First-principles data

We ran TASK on H interstitial near the amorphous Al2O3/amorphous InGa3Zn2O8 interface (on the a-InGa3Zn2O8 side, 5.5 Å from interface 2, bonds: 1 O at charge +1, 2 Ga at charge -1) (remark: one site in one model; a metastable level in HSE06; the glass itself may hold the carrier; the same calculation in HSE06 missed its lab check) and found that its transition level above valence band of amorphous InGa3Zn2O8 (0/-1) is 0.65 eV.